Computed values

PBE0@PBE gives 2H-Si a computed minimum vertical band gap of 2.318 eV. Measurements on Si (phase not stated) find a smallest direct gap of 3.4 eV (4.2 K, at Γ point).